DFT results

cubic tantalum in Im-3m, vacancy-mediated Fe diffusion, on Ta's site, paired with a vacancy of Ta by RPBE on r²SCAN geometries -> transition-state iron magnetic moment 2.13 μB
hexagonal molybdenum monocarbide in P-6m2, vacancy-mediated Fe diffusion, on Mo's site, paired with a vacancy of Mo by RPBE on r²SCAN geometries -> μ(Fe) in the lowest-energy state 0 μB
cubic trimolybdenum silicide in Pm-3n, vacancy-mediated Fe diffusion, on Mo's site, paired with a vacancy of Mo by PBEsol on r²SCAN geometries -> transition-state iron magnetic moment 0.69 μB
ZrC in Fm-3m, Fe migration by the interstitial mechanism by PBEsol on r²SCAN geometries -> transition-state iron magnetic moment 0.5 μB
hexagonal vanadium nitride in P-6m2, vacancy-mediated Fe diffusion, on V's site, paired with a vacancy of V by PBEsol on r²SCAN geometries -> transition-state iron magnetic moment 1.78 μB